Simulation summary

Q: What does AM05 give for the (001) surface of Ag2CuAl2 (Immm) (13.6 Å film)?
A: The surface energy is 1.47 J/m².

Q: What does PW91 give for a (11$\bar{2}$0)-oriented trigonal Mo$_2$Fe surface (P$\bar{3}$m1) (4.3 Å film) (remark: doubtful: it includes the strain energy of another functional's geometry)?
A: The surface energy is 2.65 J/m².

Task: estimate the DFT (PBE) result for a (010)-oriented monoclinic PdTiSi$_2$ surface (P2$_1$/m) (3.5 Å film) (remark: doubtful: it includes the strain energy of another functional's geometry).
Answer: surface energy 1.42 J/m²

Task: estimate the DFT (PBEsol) result for a (010)-oriented orthorhombic ordered Ta$_{0.5}$Nb$_{0.5}$As$_{0.5}$P$_{0.5}$ surface (Imm2) (3.4 Å film).
Answer: surface energy 2.12 J/m²

Q: What does DFT (PBEsol) give for a (010)-oriented monoclinic Ge$_2$SiN$_4$ surface (P2$_1$/m) (4.6 Å film) (remark: doubtful: it includes the strain energy of another functional's geometry)?
A: The surface energy is 2.43 J/m².

Task: estimate the MACE-MPA-0 (machine-learned potential) result for a (101)-oriented tetragonal AlTh$_2$ surface (I4/mcm) (9.0 Å film).
Answer: surface energy 1.11 J/m²

Task: estimate the DFT (PBEsol) result for a (11$\bar{2}$0)-oriented CuPt-ordered In$_{0.5}$Al$_{0.5}$P surface (R3m) (6.1 Å film) (remark: doubtful: it includes the strain energy of another functional's geometry).
Answer: surface energy 0.84 J/m²

Task: estimate the PET-OMat-S+D3(BJ) (machine-learned potential) result for a (010)-oriented monoclinic ordered CdS$_{0.5}$Se$_{0.25}$Te$_{0.25}$ surface (Cm) (6.4 Å film).
Answer: surface energy 0.42 J/m²

Q: What does MACE-MPA-0 (machine-learned potential) give for a (0001)-oriented hexagonal Sn$_3$Ba surface (P6$_3$/mmc) (5.4 Å film)?
A: The surface energy is 0.29 J/m².

Task: estimate the SevenNet-0+D3(BJ) (machine-learned potential) result for a (110)-oriented zinc-blende AlAs surface (F$\bar{4}$3m) (10.1 Å film).
Answer: surface energy 0.85 J/m²

Q: What does MACE-MPA-0 (machine-learned potential) give for the (100) surface of rutile MoO2 (P42/mnm) (6.9 Å film)?
A: The surface energy is 1.15 J/m².

Task: estimate the PET-OMAD-S (machine-learned potential) result for a (010)-oriented monoclinic GeSi$_2$N$_4$ surface (P2$_1$/m) (5.9 Å film).
Answer: surface energy 2.47 J/m²

Q: What does PET-OMAD-S (machine-learned potential) give for the (11-20) surface of HgZnSeTe (R3m) (8.5 Å film)?
A: The surface energy is 0.11 J/m².

Task: estimate the EAM (force field) result for a (110)-oriented cubic AlMoTi$_2$ surface (Fm$\bar{3}$m) (8.9 Å film).
Answer: surface energy 1.36 J/m²

Task: estimate the DFT (r2SCAN) result for a (010)-oriented monoclinic Al$_5$Mg surface (C2/m) (4.4 Å film).
Answer: surface energy 0.98 J/m²

Task: estimate the DFT (PBE) result for a (010)-oriented orthorhombic ordered NbAs$_{0.5}$P$_{0.5}$ surface (Imm2) (6.8 Å film) (remark: doubtful: it includes the strain energy of another functional's geometry).
Answer: surface energy 2.35 J/m²

Q: What does DFT (PBEsol) give for a (001)-oriented orthorhombic FeSb$_2$ surface (Pnnm) (4.7 Å film) (remark: doubtful)?
A: The surface energy is 1.12 J/m².

Q: What does DFT (PBE) give for a (001)-oriented rock-salt TiN surface (Fm$\bar{3}$m) (4.2 Å film) (remark: doubtful: it includes the strain energy of another functional's geometry)?
A: The surface energy is 1.26 J/m².

Q: What does DFT-LDA give for a (100)-oriented tetragonal WMgSr$_2$O$_6$ surface (8.2 Å film)?
A: The surface energy is 1.61 J/m².

Task: estimate the Stillinger-Weber (force field) result for a (11$\bar{2}$0)-oriented trigonal ZnCd$_2$S$_2$Se surface (P3m1) (8.3 Å film).
Answer: surface energy 0.92 J/m²

Q: What does vdW-DF give for the (010) surface of GeSnO4 (Cmmm) (10.0 Å film) (remark: doubtful: it includes the strain energy of another functional's geometry)?
A: The surface energy is 1.08 J/m².

Q: What does DFT (r2SCAN) give for a (001)-oriented tetragonal PdSi surface (P4/nmm) (15.1 Å film) (remark: doubtful: it includes the strain energy of another functional's geometry)?
A: The surface energy is 1.06 J/m².

Q: What does DFT (PBE) give for a (11$\bar{2}$0)-oriented hexagonal BiIn$_2$ surface (P$\bar{6}$m2) (13.6 Å film) (remark: doubtful: it includes the strain energy of another functional's geometry)?
A: The surface energy is 0.25 J/m².

Task: estimate the RPBE result for a (111)-oriented bcc K surface (7.6 Å film) (remark: doubtful: it includes the strain energy of another functional's geometry).
Answer: surface energy 0.11 J/m²
Experimentally, K (bcc, Im-3m) has a mean surface energy of 0.149 J/m².

Q: What does SevenNet-l3i5 (machine-learned potential) give for a (110)-oriented orthorhombic SnNi surface (Pnma) (9.6 Å film)?
A: The surface energy is 1.00 J/m².

Task: estimate the MEAM (force field) result for a (110)-oriented L10 NiCo surface (8.6 Å film).
Answer: surface energy 1.97 J/m²

Q: What does SevenNet-l3i5+D3(BJ) (machine-learned potential) give for a (010)-oriented monoclinic ordered In$_{0.5}$Al$_{0.5}$P$_{0.5}$As$_{0.5}$ surface (Cc) (4.1 Å film)?
A: The surface energy is 0.75 J/m².

Task: estimate the DFT (PBEsol) result for a (11$\bar{2}$0)-oriented rhombohedral YLiS$_2$ surface (R$\bar{3}$m) (7.7 Å film).
Answer: surface energy 0.93 J/m²

Q: What does r²SCAN+rVV10 give for a (10$\bar{1}$0)-oriented wurtzite InP surface (P6$_3$mc) (14.6 Å film) (remark: doubtful: it includes the strain energy of another functional's geometry)?
A: The surface energy is 0.74 J/m².
When InP (F-43m) is measured, the surface energy is 0.86 J/m² (single crystal, (110) face, indentation bend fracture).

Q: What does r²SCAN+SOC give for a (11$\bar{2}$0)-oriented trigonal ordered Cd$_{0.5}$Hg$_{0.5}$BeS$_2$ surface (P3m1) (5.6 Å film) (remark: doubtful: it includes the strain energy of another functional's geometry)?
A: The surface energy is 0.23 J/m².

Q: What does DFT (PBE) give for a (11$\bar{2}$0)-oriented trigonal WTaC surface (P3m1) (4.6 Å film) (remark: doubtful: it includes the strain energy of another functional's geometry)?
A: The surface energy is 3.55 J/m².

Task: estimate the PW91 result for a (010)-oriented orthorhombic RuY$_3$ surface (Pnma) (4.5 Å film) (remark: doubtful: it includes the strain energy of another functional's geometry).
Answer: surface energy 1.02 J/m²